First-principles data

We ran r²SCAN+rVV10 on V adatom on free-standing graphene with a divacancy (at the site where it adsorbs) and found that its Bader charge of V is 1.53 e, its Hirshfeld moment of V is 1.01 μB, its net spin moment is 1 μB and its shortest V-C distance is 2.01 Å. We ran r²SCAN+rVV10 on TiO2 with a rutile-type crystal structure ((111) film, +0.5% biaxial strain, space group C2/c, ideal rutile axes with a ≤ b) (remark: not checked against measurements; its symmetry isn't settled) and found that its lattice constant a is 4.600 Å, its lattice constant b is 4.600 Å, its lattice constant c is 2.950 Å, its volume per formula unit is 31.21 Å³ and its largest deviation of a cell angle from 90° is 0.3 degrees. We ran r²SCAN on the H–vacancy complex (H_i–V_Si) in α-quartz O2Si (P3221, No. 154) (charge -1, C1 symmetry, atom: the defect's H, with 1 O as neighbours) (remark: may depend on the cell's size and k-points) and found that its single-atom (Einstein) wavenumber (stiffest axis, with all other atoms held) is 1979 cm-1, its single-atom (Einstein) wavenumber (middle axis, with all other atoms held) is 1101 cm-1 and its single-atom (Einstein) wavenumber (softest axis, with all other atoms held) is 1055 cm-1. We ran r²SCAN on an O atom (bonded to 2 Ga and 2 Zn; 2.66 Å from the defect) at an O vacancy holding one H (charge +1; as H on metal; the missing O was bonded to 1 In and 2 Ga; nearest metals Ga at 2.0 Å, In at 2.0 Å, Ga at 2.4 Å, Ga at 3.5 Å and Zn at 3.5 Å) in amorphous In-Ga-Zn oxide (In:Ga:Zn = 2:3:1) (remark: such values missed their lab check; a learned potential made the glass) and found that its quadrupole coupling C_Q of ¹⁷O is -2.11 MHz and its field-gradient asymmetry η is 0.61. When MoCl5 adsorbed on a full inhibitor layer of (dimethylamino)trimethylsilane (bound by SiMe3(NMe2) → SiC5H14N* + ½ H2; 1.8 per nm²) on clean Pt(111) surface (surface cell area 1.67 nm², p = 10 Pa) is calculated with transition-state theory on r²SCAN+rVV10 (remark: not checked against measurements; the inhibitors move aside, over an unknown barrier; with estimated vibrations), the log10 of the equilibrium fractional coverage by the intact molecule, ignoring reactions (400 °C) is 0.0. We ran optB88-vdW//r²SCAN+rVV10 on the reaction O-H* + Ru(PhEt)(Et-chd) → O-Ru(PhEt)(Et-chd·H)* (Ru(PhEt)(Et-chd) = (1-ethyl-1,4-cyclohexadiene)(ethylbenzene)ruthenium) on native oxide of tungsten, modeled as amorphous WO3 with 4.1 OH per nm² (lateral cell area: 1.46 nm²) (remark: r2SCAN+rVV10 missed its lab check on barriers; a higher saddle may lie on the way; a lower path may exist; an electron probably moves on adsorption; crowded by its periodic images; may be too low, as electrons probably enter the slab's coarsely sampled conduction band; one patch of a glass that a learned potential made; the adsorbed molecule is an ion) and found that its activation barrier (from the adsorbed state) is 1.29 eV. We ran GGA-PBEsol on the band of the antisymmetric Mo-O stretch of O bonded to Mo (one mode per cell) at the reacting site after the step Si-H* + MoO2Cl2 → Si-MoO2Cl* + HCl on H/Si(111) at 1 ML coverage (one H atop each surface Si) (lateral cell size 1.2 nm²) (remark: not checked against measurements; the product may have lower forms) and found that its infrared intensity (per cell, field normal to the surface) is 0.0 km/mol. When interstitial Ti in Ti5Si3 (P63/mcm) is calculated with GGA-PBEsol (remark: the same calculation in r2SCAN missed its lab check on diffusion in compounds; its lowest form is Ti on Si's site plus Si interstitial; a lower path may exist), the migration barrier (in the basal plane) is 2.65 eV, the activation energy of diffusion, formation plus migration (in the basal plane, stoichiometric crystal at 300 °C) is 5.10 eV and the migration barrier counted from the lowest metastable state on its path (in the basal plane) is 2.48 eV. We ran r²SCAN on N on Si's site with added H near the interface of HfO2/SiO2 on Si0.75Ge0.25(001) strained to Si (2.7 Å below interface 1 on the Si0.75Ge0.25 side, top SiO2/Si0.75Ge0.25(001) interface) (remark: one site in one model; shallow levels aren't counted) and found that its stable charge across the gap of Si0.75Ge0.25 is 0.00 e. We ran r²SCAN on a Si atom occupying a N lattice site (Si_N) in alpha-GaN (spin magnetic moments of 1 and 2 μB in charge states +2 and +1, respectively, metastable in charge state +2) (remark: one charge is never the lowest (negative U); the same atoms are lower as another defect) and found that its mass-weighted displacement ΔQ between the charge states (+2/+1) is 1.51 amu^½ Å and its largest displacement of an atom between the charge states (+2/+1) is 0.11 Å. When complex of one Al atom on an Sc site and one Sc vacancy in AlSc (Pm-3m, No. 221) is calculated with r²SCAN (remark: not checked against measurements), the binding energy (positive if they attract) (Sc vacancy and Al on Sc's site) is 0.25 eV. We ran rev-vdW-DF2 on O in place of one Si atom in the top plane of the Mo/Si-terminated tetragonal MoSi2(110) surface (O does not stay on-site when relaxed) and found that its height of O above the clean surface's top atoms is 0.72 Å, its displacement of O from the lattice site is 1.65 Å, its distance from O to the nearest Si is 1.66 Å, its Bader charge of O is -1.38 e and its largest displacement of a host atom is 0.30 Å.